First-principles data

BEEF-vdW run on Ba2AuO2Br [R-3m] (remark: doubtful) finished: harmonic mean of the directional hole effective masses = 4.926 m0
GFN1-xTB (tight binding) run on TiSnPt2S8 [C2/m] finished: harmonic mean of the directional hole effective masses = 0.664 m0
DFT-PBEsol run on LuAsO3 [R3m] (remark: doubtful) finished: harmonic mean of the directional hole effective masses = 2.209 m0
DFT (LDA) run on CSe2 [Pnma] finished: harmonic mean of the directional hole effective masses = 1.103 m0
WC run on AlH3 [R-3c], at 5 GPa finished: harmonic mean of the directional hole effective masses = 0.905 m0
HSE12s run on C3H7NO2S [P212121] (remark: doubtful) finished: harmonic mean of the directional hole effective masses = 9.180 m0
rev-vdW-DF2 run on V2O5 [P-1] finished: harmonic mean of the directional hole effective masses = 2.380 m0
mBEEF run on orthorhombic C2H6Br5SeTa [Cmc2_1], ε_biax = +1.6% in the (100) plane, all other strains zero finished: harmonic mean of the directional hole effective masses = 3.113 m0
DFT (r2SCAN) run on Ag2ZnSnS3Te [Cm] (remark: doubtful) finished: harmonic mean of the directional hole effective masses = 0.256 m0
DFT-PBEsol run on monoclinic InMgAgTe3 [Cm] (remark: doubtful) finished: harmonic mean of the directional hole effective masses = 0.167 m0
r2SCAN+D4 run on tetragonal Fr2AsOF5 [I4mm] (remark: doubtful) finished: harmonic mean of the directional hole effective masses = 2.669 m0
DFT-PBEsol run on half-Heusler TiNiGe [F-43m], +0.8% uniaxial strain along [111] finished: harmonic mean of the directional hole effective masses = 0.878 m0, elastic strain energy = 0.664 meV/atom, axial stress under uniaxial loading (tensile positive) = 1.946 GPa
mTASK run on monoclinic In2Sc2Sb3F3 [C2] (remark: doubtful: the gap is so narrow that the bands may be inverted) finished: harmonic mean of the directional hole effective masses = 0.393 m0
HSE06+D3(BJ) run on triclinic C6H5FN2 [P-1], 1.5 GPa (remark: doubtful) finished: harmonic mean of the directional hole effective masses = 3.946 m0
DFT (r2SCAN) run on rhombohedral TaVNi2O6 [R3] finished: harmonic mean of the directional hole effective masses = 2.900 m0, max. atomic spin moment ms = 1.636 Bohr magnetons
r2SCAN+D3(BJ) run on monoclinic C28H22O2S4 [P2_1/c] finished: harmonic mean of the directional hole effective masses = 1.629 m0
r2SCAN+D3(BJ) run on triclinic C14H8Hg2I4S6 [P-1], biaxial ε∥ = +0.75%, (001) plane (remark: doubtful) finished: harmonic mean of the directional hole effective masses = 2.073 m0
DFT-PBEsol run on orthorhombic ZnCd2MgTe4 [Pmm2] finished: harmonic mean of the directional hole effective masses = 0.219 m0, G_VRH = 15.27 GPa, Young's modulus (Voigt–Reuss–Hill average) = 40.87 GPa, VRH Poisson's ratio = 0.338, longitudinal acoustic velocity (polycrystalline average) = 3.434 km s⁻¹
DFT-PBEsol run on monoclinic SiGeO4 [P2_1/c] finished: harmonic mean of the directional hole effective masses = 1.262 m0
DFT (r2SCAN) run on 9R-BaSiO3, biaxial ε∥ = +1.5%, (0001) plane finished: harmonic mean of the directional hole effective masses = 1.846 m0, half-trace of the in-plane stress tensor (compression negative) = 5.115 GPa
DFT-PBEsol run on monoclinic BaC2 [C2/m], at the lattice parameters of CaC2 finished: harmonic mean of the directional hole effective masses = 1.139 m0
DFT (r2SCAN) run on Mg2Cd8S6TeSe3 [Pm] finished: harmonic mean of the directional hole effective masses = 0.533 m0
DFT (r2SCAN) run on SnO2 [Fd-3m], +1.5% shear strain between [110] and [001] (remark: doubtful) finished: harmonic mean of the directional hole effective masses = 3.603 m0
DFT (r2SCAN) run on As6WO12 [R-3] finished: harmonic mean of the directional hole effective masses = 1.284 m0
DFT-PBEsol run on rhombohedral SrGeH6 [R-3m] (remark: doubtful: the gap is so narrow that the bands may be inverted) finished: harmonic mean of the directional hole effective masses = 0.504 m0
PBEsol+D3(BJ) run on monoclinic InSeBr [P2_1/m] finished: harmonic mean of the directional hole effective masses = 1.070 m0
DFT (r2SCAN) run on orthorhombic Al2Sc2B3N7 [Imm2] finished: harmonic mean of the directional hole effective masses = 1.446 m0
DFT-PBEsol run on monoclinic Zn4S2SeTe [Pm], biaxial ε∥ = -2.4%, (001) plane finished: harmonic mean of the directional hole effective masses = 0.283 m0, elastic strain energy = 9.648 meV/atom, half-trace of the in-plane stress tensor (compression negative) = -2.949 GPa
DFT-PBEsol run on MgPb4S2Se3 [R3m] finished: harmonic mean of the directional hole effective masses = 0.702 m0
DFT (r2SCAN) run on hexagonal RhAuSe2 [P6_3/mmc] finished: harmonic mean of the directional hole effective masses = 1.012 m0, G_VRH = 27.21 GPa, Young's modulus (Voigt–Reuss–Hill average) = 74.50 GPa, elastic tensor component C11 = 121.2 GPa, elastic tensor component C12 = 51.99 GPa, elastic tensor component C13 = 76.50 GPa
vdW-DF run on rhombohedral SnZn2GeO6 [R3] (remark: doubtful) finished: harmonic mean of the directional hole effective masses = 3.579 m0
DFT (LDA) run on rhombohedral LiTePSe [R3m] (remark: doubtful: the gap is so narrow that the bands may be inverted) finished: harmonic mean of the directional hole effective masses = 0.061 m0